Simulation summary

| formula | case | theory | remark | segregation energy from a substitutional site in bulk W (negative if bound) [eV] |
|---|---|---|---|---|
| Si segregated at the Σ9 (114)[1-10] symmetric tilt grain boundary in bcc W | W-site substitution, d = 1.3 Å from the GB plane, GB area per solute 0.85 nm² | DFT-r2SCAN | this method missed its lab check | -0.84 |